Computed values

CHfN2Zr2 (space group Imm2), (010) face, 4.6 Å thick
functional: DFT (PBEsol)
mean distance to the nearest neighbour: 2.200 Å
distance between the film's outermost nuclei: 2.368 Å
shortest distance between two atoms: 2.153 Å

alpha-Li3N, (10-10) face, 12.5 Å thick
functional: DFT (PBEsol)
mean distance to the nearest neighbour: 2.005 Å
distance between the film's outermost nuclei: 11.50 Å
shortest distance between two atoms: 1.925 Å

Sr, (10-10)-oriented slab, thickness of about 7 Å, with substitution of the outermost Sr by La
functional: DFT (PBEsol)
mean distance to the nearest neighbour: 3.730 Å
height between the outermost atoms: 4.497 Å
distance from a replaced site to the nearest atom of the rest of the film: 3.730 Å

C2MoSi (space group R3m), (11-20) face, 6.2 Å thick
functional: DFT (PBE)
mean distance to the nearest neighbour: 1.882 Å
distance between the film's outermost nuclei: 4.847 Å
shortest distance between two atoms: 1.811 Å

ClCsIRb (space group R3m), (11-20) face, 7.7 Å thick
functional: DFT (PBE)
mean distance to the nearest neighbour: 3.422 Å
distance between the film's outermost nuclei: 5.567 Å
shortest distance between two atoms: 3.249 Å

Mo2S6W (space group Cm), two-dimensional crystal, 2 monolayers
functional: PBE+D3(BJ)
mean distance to the nearest neighbour: 2.401 Å
height between the outermost atoms: 9.179 Å
mean spacing of the layers: 6.039 Å

rock-salt PbSe (space group Fm-3m), (001) face, 15.2 Å thick
functional: DFT (PBEsol)
mean distance to the nearest neighbour: 2.936 Å
distance between the film's outermost nuclei: 12.09 Å
shortest distance between two atoms: 2.886 Å

CdI2-type Te2V, two-dimensional crystal, 2 monolayers
functional: PBE+D3(BJ)
mean distance to the nearest neighbour: 2.674 Å
height between the outermost atoms: 9.974 Å
mean spacing of the layers: 6.488 Å